compound  system  functional  remark  result
aqueous cleavage of the Si-O bond of Si(OH)2-O in the ring Si(OH)2O(SiH2O) (a cluster model of strained SiO2) by HO2⁻ (keeping its O-O bond)  3 extra explicit H2O, [etchant] = 1 M, associative pathway  ωB97M-V/SMD//B3LYP-D4  this method missed its lab check  ΔG of the reactant complex vs. separated reactants (25 °C) -23.7 kJ mol⁻¹; relative Gibbs energy of TS1 (Si-O formation, 25 °C, separated reactants taken as zero) 11.7 kJ mol⁻¹; Gibbs free energy of the intermediate (adduct) relative to the separated reactants at 25 °C -50.5 kJ mol⁻¹; ΔG(isolated reactants → transition state 2) for cleavage of the Si–O bond at 25 °C -45.4 kJ mol⁻¹; G_rel of the product complex (25 °C, reference: infinitely separated reactants) -93.4 kJ mol⁻¹
dimerized Si0.5Ge0.5(100)-(2×1) with all dimer atoms singly capped by hydrogen  etch step (*GeH)(*Si)2SiH + F2(g) → (*Si)2SiHF + *GeHF (F2 breaking the Si-Ge dimer bond), Si site, nearest neighbors before the step: H 1.49 Å, Si 2.35 Å, Si 2.36 Å, Ge 2.46 Å, bond broken: 2.46 Å, cell area: 1.22 nm²  r2SCAN+rVV10  its k-points omit Γ, so the gap may be too wide; one random arrangement of the alloy  pre-reaction highest occupied energy level of the slab with respect to vacuum -5.06 eV; energy of the lowest unoccupied state of the initial slab, referenced to vacuum -3.38 eV; E_HOMO of the reacted slab (E_vac = 0, any gas product removed) -5.37 eV; E_LUMO of the reacted slab (E_vac = 0, any gas product removed) -3.67 eV